With ωB97M-V/SMD//B3LYP-D4 with 12 explicit outer waters, we obtain for [Fe(H<sub>2</sub>O)<sub>6</sub>]³⁺ + C<sub>7</sub>H<sub>6</sub>N<sub>2</sub> ⇌ [Fe(C<sub>7</sub>H<sub>6</sub>N<sub>2</sub>)(H<sub>2</sub>O)<sub>5</sub>]³⁺ + H<sub>2</sub>O in water (ligand, in any protonation state: benzimidazole) (remark: this method missed its lab check; the method's mean absolute error on like measurements is 2.5 log units) a decadic logarithm of the complexation constant at 25 °C of 5.1 and a Δ<sub>r</sub>G° at 25 °C of -29.1 kJ mol⁻¹.

Calculations on the aqueous equilibrium [Y(H2O)8]³⁺ + C2H6O7P2²⁻ ⇌ [Y(C2H6O7P2)(H2O)7]⁺ + H2O (ligand, in any protonation state: 1-hydroxyethane-1,1-diphosphonate) with ωB97M-V/C-PCM//B3LYP-D4 with no outer waters (remark: the same calculation in ωB97M-V/SMD missed its lab check) yield a decadic logarithm of the complexation constant at 25 °C of 28.3.

With DLPNO-CCSD(T)/CBS//B3LYP-D4 plus ωB97M-V/SMD solvation with no outer waters, we obtain for the reaction [Hg(C<sub>2</sub>H<sub>3</sub>N<sub>3</sub>)(H<sub>2</sub>O)<sub>5</sub>]²⁺ + C<sub>2</sub>H<sub>3</sub>N<sub>3</sub> ⇌ [Hg(C<sub>2</sub>H<sub>3</sub>N<sub>3</sub>)<sub>2</sub>(H<sub>2</sub>O)<sub>3</sub>]²⁺ + 2 H<sub>2</sub>O in aqueous solution (ligand, in any protonation state: 1,2,4-triazole) (remark: the same calculation in ωB97M-V/SMD missed its lab check; the method's mean absolute error on like measurements is 9.5 log units; a structure keeps a stray imaginary mode) a decadic logarithm of the complexation constant at 25 °C of 8.7.

Calculations on the reaction of [Ag(C<sub>2</sub>H<sub>7</sub>NO)(H<sub>2</sub>O)]⁺ with C<sub>2</sub>H<sub>7</sub>NO in water to give [Ag(C<sub>2</sub>H<sub>7</sub>NO)<sub>2</sub>]⁺ and H<sub>2</sub>O (ligand, in any protonation state: ethanolamine) with r2SCAN-D4/SMD//B3LYP-D4 with no outer waters (remark: the same calculation in ωB97M-V/SMD missed its lab check; the method's mean absolute error on like measurements is 10.1 log units) yield a decadic logarithm of the complexation constant at 25 °C of 7.1.

Calculations on the reaction [Cu(H<sub>2</sub>O)<sub>6</sub>]²⁺ + C<sub>6</sub>H<sub>6</sub>NO<sub>6</sub>³⁻ ⇌ [Cu(C<sub>6</sub>H<sub>6</sub>NO<sub>6</sub>)(H<sub>2</sub>O)<sub>2</sub>]⁻ + 4 H<sub>2</sub>O in aqueous solution (ligand, in any protonation state: nitrilotriacetate) with r2SCAN-D4/SMD//B3LYP-D4 with 12 explicit outer waters (remark: the same calculation in ωB97M-V/SMD missed its lab check; the method's mean absolute error on like measurements is 2.9 log units) yield a decadic logarithm of the complexation constant at 25 °C of 23.7.

Calculations on the reaction [Fe(H<sub>2</sub>O)<sub>6</sub>]³⁺ + C<sub>7</sub>H<sub>5</sub>O<sub>2</sub>⁻ ⇌ [Fe(C<sub>7</sub>H<sub>5</sub>O<sub>2</sub>)(H<sub>2</sub>O)<sub>5</sub>]²⁺ + H<sub>2</sub>O in aqueous solution (ligand, in any protonation state: benzoate) with ωB97M-V/SMD//B3LYP-D4 with 12 explicit outer waters (remark: this method missed its lab check; the method's mean absolute error on like measurements is 2.5 log units) yield a decadic logarithm of the complexation constant at 25 °C of 6.8 and a Δ<sub>r</sub>G° at 25 °C of -38.6 kJ mol⁻¹.

With ωB97M-V/SMD//B3LYP-D4 with no outer waters, we obtain for the displacement of 2 H<sub>2</sub>O from aqueous [Co(H<sub>2</sub>O)<sub>6</sub>]³⁺ by one C<sub>5</sub>H<sub>7</sub>O<sub>2</sub>⁻ anion to form [Co(C<sub>5</sub>H<sub>7</sub>O<sub>2</sub>)(H<sub>2</sub>O)<sub>4</sub>]²⁺ (ligand, in any protonation state: acetylacetonate) (remark: this method missed its lab check; the method's mean absolute error on like measurements is 9.3 log units) a decadic logarithm of the complexation constant at 25 °C of 31.1 and a Δ<sub>r</sub>G° at 25 °C of -177.7 kJ mol⁻¹.

With r2SCAN-D4/SMD//B3LYP-D4 with no outer waters, we obtain for [Rh(H<sub>2</sub>O)<sub>6</sub>]³⁺ + C<sub>3</sub>H<sub>4</sub>N<sub>2</sub> ⇌ [Rh(C<sub>3</sub>H<sub>4</sub>N<sub>2</sub>)(H<sub>2</sub>O)<sub>5</sub>]³⁺ + H<sub>2</sub>O in water (ligand, in any protonation state: imidazole) (remark: the same calculation in ωB97M-V/SMD missed its lab check; the method's mean absolute error on like measurements is 10.1 log units) a decadic logarithm of the complexation constant at 25 °C of 14.0.

Calculations on the displacement of one H<sub>2</sub>O from [Au(NO<sub>3</sub>)(H<sub>2</sub>O)] by NO<sub>3</sub>⁻ to yield [Au(NO<sub>3</sub>)<sub>2</sub>]⁻ in water (ligand, in any protonation state: nitrate) with ωB97M-V/C-PCM//B3LYP-D4 with no outer waters (remark: the same calculation in ωB97M-V/SMD missed its lab check) yield a decadic logarithm of the complexation constant at 25 °C of 3.6.

Calculations on the reaction [Pt(C<sub>2</sub>H<sub>7</sub>NO)(H<sub>2</sub>O)<sub>2</sub>]²⁺ + C<sub>2</sub>H<sub>7</sub>NO ⇌ [Pt(C<sub>2</sub>H<sub>7</sub>NO)<sub>2</sub>]²⁺ + 2 H<sub>2</sub>O in aqueous solution (ligand, in any protonation state: ethanolamine) with DLPNO-CCSD(T)/CBS//B3LYP-D4 plus ωB97M-V/SMD solvation with no outer waters (remark: the same calculation in ωB97M-V/SMD missed its lab check; the method's mean absolute error on like measurements is 9.5 log units) yield a decadic logarithm of the complexation constant at 25 °C of 19.0.

With ωB97M-V/SMD//B3LYP-D4 with no outer waters, we obtain for the reaction [Ga(H<sub>2</sub>O)<sub>6</sub>]³⁺ + C<sub>7</sub>H<sub>5</sub>N<sub>2</sub>⁻ ⇌ [Ga(C<sub>7</sub>H<sub>6</sub>N<sub>2</sub>)(OH)(H<sub>2</sub>O)<sub>4</sub>]²⁺ + H<sub>2</sub>O in aqueous solution (ligand, in any protonation state: benzimidazole) (remark: this method missed its lab check; the method's mean absolute error on like measurements is 9.3 log units) a decadic logarithm of the complexation constant at 25 °C of 24.1 and a Δ<sub>r</sub>G° at 25 °C of -137.5 kJ mol⁻¹.

With ωB97M-V/C-PCM//B3LYP-D4 with no outer waters, we obtain for the aqueous equilibrium [In(H3SiO4)(H2O)5]²⁺ + H3SiO4⁻ ⇌ [In(H3SiO4)2(H2O)5]⁺ (ligand, in any protonation state: silicate) (remark: the same calculation in ωB97M-V/SMD missed its lab check) a decadic logarithm of the complexation constant at 25 °C of 21.6.

With r2SCAN-D4/SMD//B3LYP-D4 with no outer waters, we obtain for the complexation reaction [Ti(H<sub>2</sub>O)<sub>6</sub>]³⁺ + C<sub>2</sub>O<sub>4</sub>²⁻ = [Ti(C<sub>2</sub>O<sub>4</sub>)(H<sub>2</sub>O)<sub>4</sub>]⁺ + 2 H<sub>2</sub>O in water (ligand, in any protonation state: oxalate) (remark: the same calculation in ωB97M-V/SMD missed its lab check; the method's mean absolute error on like measurements is 10.1 log units) a decadic logarithm of the complexation constant at 25 °C of 25.2.

With PBE0-D3(BJ)/SMD//B3LYP-D4 with 12 explicit outer waters, we obtain for the formation of [Co(C<sub>7</sub>H<sub>6</sub>N<sub>2</sub>)(OH)(H<sub>2</sub>O)<sub>3</sub>]⁺ from [Co(H<sub>2</sub>O)<sub>6</sub>]²⁺ and C<sub>7</sub>H<sub>5</sub>N<sub>2</sub>⁻ with release of 2 H<sub>2</sub>O in aqueous solution (ligand, in any protonation state: benzimidazole) (remark: the same calculation in ωB97M-V/SMD missed its lab check; the method's mean absolute error on like measurements is 3.3 log units) a decadic logarithm of the complexation constant at 25 °C of 8.8.

Calculations on the reaction [VO(H<sub>2</sub>O)<sub>5</sub>]²⁺ + C<sub>4</sub>H<sub>4</sub>O<sub>6</sub>²⁻ ⇌ [VO(C<sub>4</sub>H<sub>4</sub>O<sub>6</sub>)(H<sub>2</sub>O)<sub>3</sub>] + 2 H<sub>2</sub>O in aqueous solution (ligand, in any protonation state: L-tartrate) with LC-ωPBE-D3(BJ)/SMD//B3LYP-D4 with no outer waters (remark: the same calculation in ωB97M-V/SMD missed its lab check; the method's mean absolute error on like measurements is 10.4 log units) yield a decadic logarithm of the complexation constant at 25 °C of 16.0.

Calculations on the reaction [Zn(H<sub>2</sub>O)<sub>6</sub>]²⁺ + C<sub>4</sub>H<sub>13</sub>N<sub>3</sub> ⇌ [Zn(C<sub>4</sub>H<sub>13</sub>N<sub>3</sub>)(H<sub>2</sub>O)<sub>3</sub>]²⁺ + 3 H<sub>2</sub>O in aqueous solution (ligand, in any protonation state: diethylenetriamine) with PBE0-D3(BJ)/SMD//B3LYP-D4 with no outer waters (remark: the same calculation in ωB97M-V/SMD missed its lab check; the method's mean absolute error on like measurements is 10.0 log units) yield a decadic logarithm of the complexation constant at 25 °C of 19.4.

Calculations on the reaction of aqueous [Pb(H<sub>2</sub>O)<sub>6</sub>]2+ with Br- to form [PbBr(H<sub>2</sub>O)<sub>4</sub>]+ and 2 H<sub>2</sub>O with ωB97M-V/SMD//B3LYP-D4 with no outer waters (remark: this method missed its lab check; the method's mean absolute error on like measurements is 9.3 log units) yield a decadic logarithm of the complexation constant at 25 °C of 7.5 and a Δ<sub>r</sub>G° at 25 °C of -42.9 kJ mol⁻¹.

Calculations on the aqueous equilibrium [Y(H2PO4)(H2O)7]²⁺ + H2PO4⁻ ⇌ [Y(H2PO4)2(H2O)6]⁺ + H2O (ligand, in any protonation state: phosphate) with PBE0-D3(BJ)/SMD//B3LYP-D4 with 12 explicit outer waters (remark: the same calculation in ωB97M-V/SMD missed its lab check; the method's mean absolute error on like measurements is 3.3 log units) yield a decadic logarithm of the complexation constant at 25 °C of 2.2.

With r2SCAN-D4/SMD//B3LYP-D4 with no outer waters, we obtain for the aqueous equilibrium [Sn(NH3)(H2O)4]²⁺ + NH3 ⇌ [Sn(NH3)2(H2O)2]²⁺ + 2 H2O (remark: the same calculation in ωB97M-V/SMD missed its lab check; the method's mean absolute error on like measurements is 10.1 log units) a decadic logarithm of the complexation constant at 25 °C of 6.6.

Calculations on the aqueous complex-formation reaction Pb(C<sub>2</sub>H<sub>3</sub>O<sub>2</sub>)(H<sub>2</sub>O)<sub>3</sub>⁺ + C<sub>2</sub>H<sub>3</sub>O<sub>2</sub>⁻ = Pb(C<sub>2</sub>H<sub>3</sub>O<sub>2</sub>)<sub>2</sub>(H<sub>2</sub>O)⁰ + 2 H<sub>2</sub>O (ligand, in any protonation state: acetate) with r2SCAN-D4/SMD//B3LYP-D4 with 12 explicit outer waters (remark: the same calculation in ωB97M-V/SMD missed its lab check; the method's mean absolute error on like measurements is 2.9 log units) yield a decadic logarithm of the complexation constant at 25 °C of 1.8.

Calculations on the formation of [Bi(H<sub>2</sub>PO<sub>4</sub>)<sub>2</sub>(H<sub>2</sub>O)<sub>4</sub>]⁺ from [Bi(H<sub>2</sub>PO<sub>4</sub>)(H<sub>2</sub>O)<sub>7</sub>]²⁺ and H<sub>2</sub>PO<sub>4</sub>⁻ with release of 3 H<sub>2</sub>O in aqueous solution (ligand, in any protonation state: phosphate) with r2SCAN-D4/SMD//B3LYP-D4 with no outer waters (remark: the same calculation in ωB97M-V/SMD missed its lab check; the method's mean absolute error on like measurements is 10.1 log units) yield a decadic logarithm of the complexation constant at 25 °C of 10.1.

With PBE0-D3(BJ)/SMD//B3LYP-D4 with 12 explicit outer waters, we obtain for the complexation equilibrium [Ba(H<sub>2</sub>O)<sub>9</sub>]²⁺ + C<sub>2</sub>H<sub>4</sub>NO<sub>2</sub>⁻ ⇌ [Ba(C<sub>2</sub>H<sub>4</sub>NO<sub>2</sub>)(H<sub>2</sub>O)<sub>8</sub>]⁺ + H<sub>2</sub>O in water (ligand, in any protonation state: glycinate) (remark: the same calculation in ωB97M-V/SMD missed its lab check; the method's mean absolute error on like measurements is 3.3 log units) a decadic logarithm of the complexation constant at 25 °C of 3.1.

With PBE0-D3(BJ)/SMD//B3LYP-D4 with 12 explicit outer waters, we obtain for the aqueous equilibrium [Cu(C5H7O2)(H2O)4]⁺ + C5H7O2⁻ ⇌ [Cu(C5H7O2)2(H2O)] + 3 H2O (ligand, in any protonation state: acetylacetonate) (remark: the same calculation in ωB97M-V/SMD missed its lab check; the method's mean absolute error on like measurements is 3.3 log units) a decadic logarithm of the complexation constant at 25 °C of 11.6.

Calculations on the aqueous equilibrium [Mo(H2O)6]³⁺ + C4H4O6²⁻ ⇌ [Mo(C4H4O6)(H2O)3]⁺ + 3 H2O (ligand, in any protonation state: L-tartrate) with ωB97M-V/C-PCM//B3LYP-D4 with no outer waters (remark: the same calculation in ωB97M-V/SMD missed its lab check) yield a decadic logarithm of the complexation constant at 25 °C of 29.3.

With PBE0-D3(BJ)/SMD//B3LYP-D4 with 12 explicit outer waters, we obtain for the aqueous equilibrium [Cd(C6H4O2)(H2O)3] + C6H4O2²⁻ ⇌ [Cd(C6H4O2)2(H2O)2]²⁻ + H2O (ligand, in any protonation state: catecholate) (remark: the same calculation in ωB97M-V/SMD missed its lab check; the method's mean absolute error on like measurements is 3.3 log units) a decadic logarithm of the complexation constant at 25 °C of 5.6.

With PBE0-D3(BJ)/SMD//B3LYP-D4 with 12 explicit outer waters, we obtain for the aqueous equilibrium [La(C2H4NO2)(H2O)8]²⁺ + C2H4NO2⁻ ⇌ [La(C2H4NO2)2(H2O)5]⁺ + 3 H2O (ligand, in any protonation state: glycinate) (remark: the same calculation in ωB97M-V/SMD missed its lab check; the method's mean absolute error on like measurements is 3.3 log units) a decadic logarithm of the complexation constant at 25 °C of 4.5.

With PBE0-D3(BJ)/SMD//B3LYP-D4 with no outer waters, we obtain for the aqueous equilibrium [Sc(H2O)7]³⁺ + Cl⁻ ⇌ [ScCl(H2O)5]²⁺ + 2 H2O (remark: the same calculation in ωB97M-V/SMD missed its lab check; the method's mean absolute error on like measurements is 10.0 log units) a decadic logarithm of the complexation constant at 25 °C of 11.4.

Calculations on the formation of [Cu(C<sub>6</sub>H<sub>12</sub>NO<sub>4</sub>)(H<sub>2</sub>O)<sub>2</sub>]⁺ from [Cu(H<sub>2</sub>O)<sub>6</sub>]²⁺ and C<sub>6</sub>H<sub>12</sub>NO<sub>4</sub>⁻ with release of 4 H<sub>2</sub>O in aqueous solution (ligand, in any protonation state: bicinate) with LC-ωPBE-D3(BJ)/SMD//B3LYP-D4 with no outer waters (remark: the same calculation in ωB97M-V/SMD missed its lab check; the method's mean absolute error on like measurements is 10.4 log units) yield a decadic logarithm of the complexation constant at 25 °C of 25.9.

With ωB97M-V/SMD//B3LYP-D4 with 12 explicit outer waters, we obtain for the reaction [Ti(H<sub>2</sub>O)<sub>6</sub>]³⁺ + NO<sub>3</sub>⁻ ⇌ [Ti(NO<sub>3</sub>)(H<sub>2</sub>O)<sub>5</sub>]²⁺ + H<sub>2</sub>O in aqueous solution (ligand, in any protonation state: nitrate) (remark: this method missed its lab check; the method's mean absolute error on like measurements is 2.5 log units) a decadic logarithm of the complexation constant at 25 °C of 1.2 and a Δ<sub>r</sub>G° at 25 °C of -7.1 kJ mol⁻¹.

With PBE0-D3(BJ)/SMD//B3LYP-D4 with 12 explicit outer waters, we obtain for the stepwise complex formation reaction [FeI(H<sub>2</sub>O)<sub>5</sub>]²⁺ + I⁻ ⇌ [FeI<sub>2</sub>(H<sub>2</sub>O)<sub>4</sub>]⁺ + H<sub>2</sub>O in aqueous medium (remark: the same calculation in ωB97M-V/SMD missed its lab check; the method's mean absolute error on like measurements is 3.3 log units) a decadic logarithm of the complexation constant at 25 °C of -4.5.

With PBE0-D3(BJ)/SMD//B3LYP-D4 with no outer waters, we obtain for the aqueous-phase ligand exchange [Bi(C<sub>6</sub>H<sub>4</sub>O<sub>2</sub>)(H<sub>2</sub>O)<sub>3</sub>]⁺ + C<sub>6</sub>H<sub>4</sub>O<sub>2</sub>²⁻ → [Bi(C<sub>6</sub>H<sub>4</sub>O<sub>2</sub>)<sub>2</sub>]⁻ + 3 H<sub>2</sub>O (ligand, in any protonation state: catecholate) (remark: the same calculation in ωB97M-V/SMD missed its lab check; the method's mean absolute error on like measurements is 10.0 log units) a decadic logarithm of the complexation constant at 25 °C of 31.5.

Calculations on the aqueous equilibrium [Ga(H2O)6]³⁺ + C5H8NO2⁻ ⇌ [Ga(C5H8NO2)(H2O)4]²⁺ + 2 H2O (ligand, in any protonation state: L-prolinate) with ωB97M-V/SMD//B3LYP-D4 with 12 explicit outer waters (remark: this method missed its lab check; the method's mean absolute error on like measurements is 2.5 log units) yield a decadic logarithm of the complexation constant at 25 °C of 11.8 and a Δ<sub>r</sub>G° at 25 °C of -67.1 kJ mol⁻¹.